Calculated properties

gaseous SeMe, name: methylselenium by binary-encounter-Bethe (BEB) theory on G0W0 levels//ωB97X-D3(BJ) (remark: this method missed its lab check) → peak electron-impact TICS 7.85 Å²
dimolybdenum carbide (Mo₂C) [Pbcn], Si atom occupying a C lattice site, chemical-potential range limited by precipitation of the pure elements or by vacancies forming spontaneously, without other compounds as competing phases by PBEsol on r2SCAN geometries (remark: not checked against measurements) → solution energy of Si under Mo-rich conditions, relative to bulk Si 2.64 eV, solution energy of Si under C-rich conditions, relative to bulk Si 3.24 eV
HfZrO4 [Pc], Al on Zr's site next to Ti on Hf's site, polar orthorhombic phase, Hf and Zr in alternate (001) planes, charge 0, spin 1/2, about C1 symmetry, nucleus: Zr with 7 O at 2.03 to 2.30 Å, 3.69 Å from the atom with the most spin by HSE06 (remark: a lower, rearranged state exists; the isotropic part is numerically unsure by about 3 MHz; the isotropic part lacks core polarization) → A(⁹¹Zr) principal value (smallest in magnitude) 1.79 MHz, ⁹¹Zr principal hyperfine coupling constant of intermediate magnitude 1.95 MHz, largest-magnitude principal value of the ⁹¹Zr hyperfine tensor 2.25 MHz
aqueous cleavage of the Si-O bond of Si(OH)2F-OH by HF2⁻ with NH4⁺, associative route in 1 M pre-associated etchant with 3 extra explicit solvent waters by ωB97M-V/SMD//B3LYP-D4 (remark: this method missed its lab check) → activation free energy at 25 °C (largest rise from the reactants or any earlier minimum) 29.4 kJ mol⁻¹, log10 of the reaction rate per bond in 1/s from the Eyring equation at 25 °C with the preassociated etchant complex at 1 M 7.6
phosphosilicate glass (PSG) with P:Si = 1:8 (Si₃₂P₄O₇₄ model), reaction P-O + CH3OH → P-OCH3 + H-O of one molecule with one P-O bond, for cleavage of an individual 1.59 Å P–O bond chosen for a low-lying transition state, target P bearing 4 O, departing O shared by 1 P and 1 Si, bridging angle 136° by r2SCAN+rVV10 (remark: this method missed its lab check on reaction energies; the glass is a bond-switching model) → ΔEr with respect to the isolated gas molecule and the empty glass host (exothermic if < 0) -0.84 eV
bixbyite indium oxide, C-Sn pair (C_O–Sn_In), charge 0, spin 1/2, on the In site with 6 O at a mean 2.18 Å, about C1 symmetry, nucleus: O with 4 In at 2.16 to 2.21 Å, 2.91 Å from the atom with the most spin by DD-PBE0 on HSE06 geometries → isotropic ¹⁷O HFCC -21.6 MHz, A_dip(¹⁷O) (A∥ = A_iso + 2A_dip) -6.93 MHz, quadrupolar coupling constant χ of oxygen-17 1.10 MHz, net unpaired spin inside the atomic Voronoi polyhedron 0.043 electrons
Hf₂Si₂O₅N₂ in the amorphous state, reaction Si-O + HBr → Si-Br + H-O of one molecule with one Si-O bond, one bond chosen as representative, 1.67 Å long, coordination 2 O + 2 N at the attacked Si and 2 Si at the leaving O, angle at that O 129° by transition-state theory on r2SCAN+rVV10 (remark: not checked against measurements; a learned potential made the glass; other bonds change too; may be several orders of magnitude too high; the search is unsure in glasses with a metal; the highest of 2 saddles; includes the molecule's move from another atom, where it may react more easily; no tunnelling or back reaction) → common logarithm of the rate constant in s⁻¹ at T = 25 °C, given a molecule neighboring the bond 11.2
gas-phase conversion of WBr₅ to WBr₄I via protonolysis by HI with release of HBr by ωB97M-V//ωB97X-D3(BJ) (remark: this method missed its lab check on activation energies; strong spin-orbit coupling is left out) → ΔH‡ (298 K, doublet path, vs. separated reactants) 22.2 kJ mol⁻¹
O interstitial near the amorphous Al₂O₃/amorphous In₃GaZn₂O₈ interface, 2.5 Å into the amorphous In3GaZn2O8 from interface 2, bonded to 1 Ga + 2 In + 1 Zn at charge +1, bonded to 3 In + 1 Zn at charge -2 by HISS (remark: one site in one model; shallow levels aren't counted; the defect moves or rebonds away from this site) → stable charge state at the VBM of amorphous In₃GaZn₂O₈ 1 e, stable charge state at the CBM of amorphous In₃GaZn₂O₈ -2 e
formation of CoCl* and Cl* from CoCl₂* on the Al/Co-terminated CoAl(110) slab with Al preadsorbed at an areal density of 14.3 nm⁻², periodic surface cell of 0.91 square nanometres by RPBE//rev-vdW-DF2 (remark: this method puts whole depositions too far uphill; an adsorbed state may be short-lived; it may split as it lands; the surface itself rearranges) → energy of reaction with all species adsorbed separately -0.18 eV
an O vacancy near the interface of Al2SiO5 on GaN(0001), 3.0 Å into the amorphous Al2SiO5 from interface 1, the Ga face, (0001), of GaN against Al2SiO5, at a site bonded to 1 Al + 1 Si, Fermi level at the VBM of GaN, against O2 molecules by HISS (remark: one site in one model; includes a wider rearrangement of the stack; not converged with the cell's size; a lower structure may be missing; not checked against measurements) → ΔEf, charge state +2 0.76 eV
gallium nitride (GaN), Mg-Zn pair (Mg_Ga–Zn_Ga), charge -1, spin 1/2, about C1 symmetry, nucleus: Ga with 4 N at 1.92 to 1.95 Å, 1.92 Å from the atom with the most spin, mean of 2 alike by HSE06 (remark: the isotropic part lacks core polarization) → isotropic hf interaction constant a of ⁶⁹Ga -90.4 MHz, anisotropic part (A∥ − a_iso)/2 of the ⁶⁹Ga hyperfine interaction -1.69 MHz
a 2-atom Zn cluster on bare C54-TiSi2(001), lowest form found, including any reaction with the surface by PBEsol (remark: the same calculation in r2SCAN+rVV10 missed its lab check; it reacts with the surface, and a lower structure may well be missing; the thin slab distorts; the surface is metastable, as it has a lower form) → energy per atom relative to the bulk metal 0.26 eV, average binding energy per atom of the supported cluster, free-atom reference (positive = bound) 1.33 eV
isolated slab with 8 metal-atom layers built from bulk antipolar Pbca HfO₂ in the (011) orientation, top and bottom surfaces each with 6 H₂O added per 72 Å², Miller indices of the 10.0 × 5.2 × 5.0 Å cell by r2SCAN+rVV10 (remark: not checked against measurements) → CN_eff (cation layer 1 from the surface, two-face average) 6.3, CN_eff (cation layer 2 from the surface, two-face average) 6.8, CN_eff (cation layer 3 from the surface, two-face average) 6.9, CN_eff (cation layer 4 from the surface, two-face average) 6.9
alpha-Al2O3 [R-3c], Pt migration by the interstitial mechanism, path: the lowest for long-range travel, charge 0 by r2SCAN (remark: depends on the cell's size; a rival form or path lies close; not checked against measurements) → migration energy Em at ΔV/V0 = -1.5% (hydrostatic) 1.213 eV, migration energy Em at ΔV/V0 = +1.5% (hydrostatic) 1.242 eV, Em at -2% biaxial (001) in-plane strain 1.355 eV, Em at +2% biaxial (001) in-plane strain 1.189 eV, migration energy at -1% strain under uniaxial stress along [100], most favorable orientation 1.211 eV, migration energy at +1% strain under uniaxial stress along [100], most favorable orientation 1.162 eV
SiO₂ (amorphous, free surface OH: 1.4 nm⁻²), etch step (*O)3Si(OH) + HF(g) + NH3(g) → (*O)3SiF + H2O(g) + NH3(g) (HF replacing OH, with NH3 as the proton's relay), Si center with Si-O distances of 1.62, 1.64, 1.64 and 1.66 Å before reaction, 1.62 Å bond cleaved, 1.45 nm² simulation cell by rev-vdW-DF2//r2SCAN+rVV10 (remark: not checked against measurements; one patch of a glass that a learned potential made; one site of one small amorphous model; other bonds change too; the surface is metastable, as it has a lower form) → E_rxn (non-interacting products minus non-interacting reactants) -0.38 eV